{"compound": "theta-alumina", "system": "(001) facet, slab thickness = 5.5 Å", "method": "DFT (r2SCAN)", "electron affinity [eV]": 2.98, "observed": "Al2O3 (phase not stated): electron affinity = 1.92 eV"}